First-principles data

DFT (r2SCAN) predicts that Y₄HfIr₅ (P4/mmm, #123) has an Y-4d N(E_F) per eV per Y atom of 0.17, a Hf-5d N(E_F) per eV per Hf atom of 0.37 and an Ir-5d N(E_F) per eV per Ir atom of 0.35.